Calculated properties

- Na$_{2}$CuAg$_{3}$Cl$_{6}$ [C2, #5], -3.6% (100) biaxial strain, out-of-plane dimension fixed: DFT (PBEsol) lowest zone-center optical phonon frequency (negative if imaginary) 17.38 cm^-1
- Sr$_{2}$Hf$_{3}$O$_{8}$ [C2/m, #12], at 4.5 GPa: DFT (r2SCAN) lowest zone-center optical phonon frequency (negative if imaginary) 88.04 cm^-1, ⟨ε$_{∞}$⟩ 3.573, orientationally averaged refractive index in the long-wavelength limit 1.890
- Cd3Zn3O2Te4 [Cm]: MACE-MPA-0 (machine-learned potential) lowest zone-center optical phonon frequency (negative if imaginary) 21.03 cm^-1
- α-VIr [Cmmm], -1% uniaxial strain along [100]: DFT (r2SCAN) lowest zone-center optical phonon frequency (negative if imaginary) 121.4 cm^-1
- NaBO$_{2}$ (sodium metaborate) [Cmc2$_{1}$, #36], -3% uniaxial strain parallel to [010]: hybrid DFT (HSE06) lowest zone-center optical phonon frequency (negative if imaginary) 58.65 cm^-1
- Sc2Ru3Al [Cmmm]: hybrid DFT (HSE06) lowest zone-center optical phonon frequency (negative if imaginary) 121.8 cm^-1
- ScGaO$_{3}$ [R32, #155]: DFT (PBEsol) lowest zone-center optical phonon frequency (negative if imaginary) 170.6 cm^-1, ⟨ε$_{∞}$⟩ 4.666, κ$_{l}$,avg (300 K) 7.412 W/(m·K), κ$_{L}$ perpendicular to c at 300 K 7.559 W/(m·K), c-axis phonon thermal conductivity κ$_{ph}$ at T = 300 K 7.120 W/(m·K), orientation-averaged phonon thermal conductivity at 300 K for isotopically pure material 7.432 W/(m·K)
- Zr4Ag3In [P4/mmm]: DFT (PBEsol) lowest zone-center optical phonon frequency (negative if imaginary) 91.55 cm^-1, phonon contribution to the basal-plane electrical resistivity at 300 K 21.43 micro-ohm cm, phonon contribution to the c-axis resistivity at 300 K 40.03 micro-ohm cm, electron-phonon coupling constant λ 0.593, conduction-electron mean free path at 300 K 4.159 nm
- LaLu$_{3}$O$_{6}$ [R3, #146]: DFT (PBEsol) lowest zone-center optical phonon frequency (negative if imaginary) 107.5 cm^-1, ⟨ε$_{∞}$⟩ 4.496, orientationally averaged refractive index in the long-wavelength limit 2.120, birefringence (n$_{e}$ − n$_{o}$) -0.062
- BaY$_{2}$S$_{2}$Se$_{2}$ [Cccm, #66]: DFT (r2SCAN) lowest zone-center optical phonon frequency (negative if imaginary) -54.47 cm^-1, ⟨ε$_{∞}$⟩ 4.845, orientationally averaged refractive index in the long-wavelength limit 2.201
- CuAu2BiIn [P3m1]: hybrid DFT (HSE06) lowest zone-center optical phonon frequency (negative if imaginary) 36.54 cm^-1
- SrYRu$_{2}$Si$_{2}$ [P4mm, #99]: DFT (PBEsol) lowest zone-center optical phonon frequency (negative if imaginary) 111.2 cm^-1, phonon contribution to the basal-plane electrical resistivity at 300 K 73.41 micro-ohm cm, phonon contribution to the c-axis resistivity at 300 K 48.08 micro-ohm cm, electron-phonon coupling constant λ 0.361, conduction-electron mean free path at 300 K 3.369 nm